hydrogen interstitial (H_i) in amorphous InGaZnO4, charge: +1, species: hydroxyl, metal neighbors of O: Zn 1.99 Å, In 2.18 Å, Zn 2.31 Å, H to next O: 2.0 Å | r²SCAN (remark: a learned potential made the glass; this method's wavenumbers just missed their lab check) | harmonic O-H stretching frequency: 3482 1/cm | O–H bond length: 0.978 Å | H Bader charge: 0.58 e
uncovered (111) face of copper, surface Cu atom (bonded to 9 Cu, and to Cl of the adsorbate; 0.1 Å above the adsorbate-free surface's top heavy atom; one of 2 alike) beside intact adsorbed SbCl3, adsorbate coverage of 1.14 per nm² | r²SCAN ΔSCF on r²SCAN+rVV10 geometries (remark: its lab check passed, but had no case like this; at best metastable, as a reacted form is lower) | Cu 2p3/2 core-level binding energy (CLBE, Fermi-level reference, aligned to one measured peak): 932.65 eV | ΔE_B(Cu 2p3/2) relative to the substrate line: -0.15 eV | initial-state contribution to the Cu 2p3/2 core-level shift relative to the substrate peak: -0.24 eV | relaxation contribution to the Cu 2p3/2 chemical shift with respect to the substrate peak: 0.09 eV
CHNH* → CNH* + H* on the Si-terminated CoSi2(111) surface | rev-vdW-DF2 (remark: this method missed its lab check; the barrier may be too low, as DFT didn't follow the whole path) | transition-state energy relative to the adsorbed reactant: 1.27 eV
aqueous cleavage of the Si-O bond of Si(CH3)2-O in the ring Si(CH3)2O(SiH2O)2 (a cluster model of a low-k organosilicate) by OH⁻, 3 additional explicit water molecules, 1 M etchant, associative mechanism | ωB97M-V/SMD//B3LYP-D4 (remark: this method missed its lab check) | G_rel of the reactant complex (RC) at 25 °C, with the infinitely separated reactants set to zero: 35.2 kJ mol⁻¹ | ΔG of TS1 for Si-O bond formation at 25 °C with respect to the separate reactants: 58.6 kJ mol⁻¹ | Gibbs free energy of the intermediate (adduct) relative to the separated reactants at 25 °C: 41.3 kJ mol⁻¹ | ΔG‡(TS2) with respect to the separated reactants for Si–O bond scission at 25 °C: 43.0 kJ mol⁻¹ | free energy of the product complex with respect to the isolated reactants at 25 °C: -19.7 kJ mol⁻¹
wurtzite GaN alloyed with Lu at 8.33% of the cation sites, (0001)-oriented film at 0% biaxial strain, single Ga44Lu4N48 special quasirandom structure | PBEsol (remark: not checked against measurements) | cell parameter a: 3.226 Å | lattice parameter c: 5.215 Å
W(110) with 8.0×10¹⁴ F/cm² on its terrace, etch step *WO2 + *F → WO2F(g) (the W is an adatom, and takes F from the terrace), 1.13 nm² slab cell | RPBE//r²SCAN+rVV10 (remark: not checked against measurements) | energy of reaction to the adsorbed products, desorption energy not included: -0.07 eV | reaction energy, final state the adsorbed product in its most stable form found: -0.56 eV
rhenium carbide Re2C (P63/mmc), r2SCAN-relaxed structure | r²SCAN + Boltzmann transport with a constant mean free path (remark: not checked against measurements) | three-axis average of the transverse orbital MR at a field-mean free path product of 100 T nm: 0.12 % | three-axis average of the transverse orbital MR at a field-mean free path product of 1000 T nm: 7.7 % | ordinary (orbital) longitudinal magnetoresistance averaged over three axes at a field–mean-free-path product of 100 T nm: 0.038 % | ordinary (orbital) longitudinal magnetoresistance averaged over three axes at a field–mean-free-path product of 1000 T nm: 2.5 %
MoOBr2 adsorbed on Si-terminated Mo3Si(110) | optB88-vdW//rev-vdW-DF2 (remark: the same calculation in rev-vdW-DF2 missed its lab check on binding energies) | ΔG_ads (harmonic approximation, 200 °C, 10 Pa): -2.58 eV | ΔG_ads (harmonic approximation, 300 °C, 10 Pa): -2.28 eV | ΔG_ads (harmonic approximation, 400 °C, 10 Pa): -1.98 eV